DFT results

Compound	Symmetry	Case	Method	Average volume per atom [Å3/atom]
Ag₂CdSnSe₂S₂	Pm	-	DFT-LDA	25
BaScSiF	P4/nmm	-1.5% biaxial strain in the (100) plane	GGA-PBEsol	24
InGa2P2Sb	Imm2	-	HSE06 hybrid DFT	25
KLa₂NbO₆	C2/m	+1.5% biaxial strain in the (010) plane	r2SCAN meta-GGA	16